Computed values

Cu₂Al₃ [#164], free-standing [0001] NW (diameter 0.61 nm), 10 atoms per repeat, as Al6Cu4 by r²SCAN (remark: not checked against measurements; partly reconstructed from the ideal cut) → excess energy over the bulk crystal (0 K) 0.917 eV/atom, excess energy per nominal surface area (0 K) 1.54 J/m²
tantalum mononitride (TaN) [#225], free-standing [100] NW (diameter 0.43 nm), 6 atoms per repeat, as Ta3N3 by r²SCAN (remark: not checked against measurements) → excess energy over the bulk crystal (0 K) 1.255 eV/atom, excess energy per nominal surface area (0 K) 2.03 J/m²
Ni2Al3 [P-3m1], free-standing 1.06 nm diameter [0001] nanowire, 32 atoms per repeat, as Al19Ni13 by r²SCAN (remark: not checked against measurements) → excess energy over the bulk crystal (0 K, surplus atoms referred to Ni metal) 0.636 eV/atom, excess energy per nominal surface area (0 K, surplus atoms referred to Ni metal) 2.01 J/m²